Simulation summary

At the SCAN level, orthorhombic Pb3ZrSn2O9 (lead zirconium tin oxide) (Amm2, no. 38) shows a hole effective mass (harmonic mean over directions) of 1.004 m_0. According to DFT (PBE), fresnoite (Ba2TiSi2O8) (+3% (001) biaxial strain) has a hole effective mass (harmonic mean over directions) of 2.651 m_0, an energy relative to the unstrained structure of 17.61 meV per atom and an average in-plane normal stress (+ tensile, − compressive) of 6.240 GPa. According to rev-vdW-DF2, rhombohedral SrGeF2I2 (R-3m, no. 166) has a hole effective mass (harmonic mean over directions) of 0.669 m_0. At the DFT (PBEsol) level, trigonal PbGeSi2O8 (P3m1, no. 156) shows a hole effective mass (harmonic mean over directions) of 2.723 m_0. At the SCAN level, KTaO3 (Pm-3m) (-2.4% biaxial strain in the (001) plane) (remark: doubtful) shows a hole effective mass (harmonic mean over directions) of 1.431 m_0. According to DFT (PBE), rhombohedral ScGa2AlO6 (scandium gallium aluminum oxide) (R3, no. 146) (uniaxial strain ∥ [0001]: -1.2%) (remark: doubtful) has a hole effective mass (harmonic mean over directions) of 1.132 m_0. According to rev-vdW-DF2, trigonal ordered Mg2Ge0.5Si0.5O4 (P3m1, no. 156) (uniaxial strain ∥ [0001]: -1.6%) has a hole effective mass (harmonic mean over directions) of 2.672 m_0. According to rev-vdW-DF2, orthorhombic AlB2N3 (Amm2, no. 38) (remark: doubtful) has a hole effective mass (harmonic mean over directions) of 1.085 m_0. According to DFT (PBE), orthorhombic InGaAlP3 (indium gallium aluminum phosphide) (Imm2, no. 44) has a hole effective mass (harmonic mean over directions) of 0.228 m_0, an isotropic shear modulus μ (Hill approximation) of 41.66 GPa, a modulus of elasticity (Hill average) of 104.8 GPa, a polycrystalline Poisson's ratio ν (Hill average) of 0.258 and a HV (empirical estimate) of 6.291 GPa. According to DFT (PBEsol), rhombohedral GaInO3 (gallium indium oxide) (R32, no. 155) (under uniaxial strain of +1.5% in the [0001] direction, other dimensions fixed) (remark: doubtful) has a hole effective mass (harmonic mean over directions) of 2.429 m_0. At the DFT (PBE) level, monoclinic La2YLuO6 (lanthanum yttrium lutetium oxide) (Pm, no. 6) (+1.6% (100) biaxial strain) (remark: doubtful) shows a hole effective mass (harmonic mean over directions) of 3.735 m_0. According to r2SCAN meta-GGA, an isolated sheet of MoS2 (molybdenum sulfide) has a hole effective mass (harmonic mean over directions) of 2.621 m_0. At the r2SCAN meta-GGA level, HfZrO4 (I41/a) (+2% biaxial strain in the (001) plane) (remark: doubtful) shows a hole effective mass (harmonic mean over directions) of 1.409 m_0. At the DFT (PBE) level, tetragonal ordered Cd0.5Zn0.5Te (P-4m2, no. 115) shows a hole effective mass (harmonic mean over directions) of 0.153 m_0. According to PBE+rVV10L, trigonal ordered GaTe0.25Se0.75 (P3m1, no. 156) (uniaxial strain ∥ [11-20]: -2.4%) has a hole effective mass (harmonic mean over directions) of 0.246 m_0. According to DFT-LDA, tetragonal Sr2ZrSnO6 (strontium zirconium tin oxide) (P4/m, no. 83) has a hole effective mass (harmonic mean over directions) of 1.113 m_0.